Computed values

| Crystal | System | Method | Remark | log10(kf/s⁻¹) at 200 °C | log10(kf/s⁻¹) at 300 °C | log10(kf/s⁻¹) at 400 °C |
|---|---|---|---|---|---|---|
| Zn(C2H5)2* → Zn(C2H5)* + C2H5* elementary step on molybdenum (110) with 2.3 acac ligands per square nanometre | 1.75 nm² cell, acac: acetylacetonate | harmonic transition-state theory on optB88-vdW//rev-vdW-DF2 | the same calculation in rev-vdW-DF2 missed its lab check on clean surfaces' barriers; it may split as it lands; the layer has a lower arrangement that the search missed; may be too fast, as any rise to the separated fragments isn't counted | 12.2 | 12.5 | 12.6 |